monoclinic F3In2 (010) surface (No. 12), thickness t = 8.6 Å
functional: DFT (PBEsol)
electron affinity: 3.83 eV